{"compound": "V3Zn", "space_group": "Pm-3n", "method": "DFT (r2SCAN)", "largest local moment [Bohr magnetons]": 1.17, "Js [T]": 0.00, "absolute value of the spin polarization at EF [%]": 0.00, "energy by which FM order is favored over the best competing order [meV per magnetic atom]": -17}